First-principles data

With derived from AMSET without the carriers' screening of phonons (r²SCAN's bands fitted to HSE06's, with spin-orbit coupling), and from the phonons' Boltzmann equation (r²SCAN+rVV10), we obtain for Sr2SbBr [R-3m] a peak p-type ZT at 900 K with the lattice thermal conductivity scaled from 300 K of 0.399.
Calculations on La2S3 [Pnma, No. 62] with derived from AMSET without the carriers' screening of phonons (r²SCAN's bands fitted to HSE06's, with spin-orbit coupling), and from the phonons' Boltzmann equation (r²SCAN+rVV10) yield a peak p-type ZT at 900 K with the lattice thermal conductivity scaled from 300 K of 0.317.